First-principles data

| Formula | System | Theory | Remark | Result |
|---|---|---|---|---|
| product adduct in the gas-phase ligand-exchange reaction of BCl3 with Al(C2H5)3 to give BCl2CH2CH3 and Al(C2H5)2Cl | S = 0 | ωB97M-V//ωB97X-D3(BJ) | not checked against measurements | ΔH_298 with respect to the isolated reactants -176.1 kJ mol⁻¹ |
| hydrogen interstitial (H_i) in the vicinity of the interface between HfO2/SiO2 and Si0.75Ge0.25(001) coherently strained to silicon | interface 4: Si0.75Ge0.25(001)/SiO2, lower Si0.75Ge0.25 face, 0.4 Å into Si0.75Ge0.25, coordination: 2 Si (q = +1), 1 Si (q = -1) | r2SCAN meta-GGA | one site in one model; the same calculation in HSE06 missed its lab check | defect effective U parameter centered on charge state 0 -0.50 eV |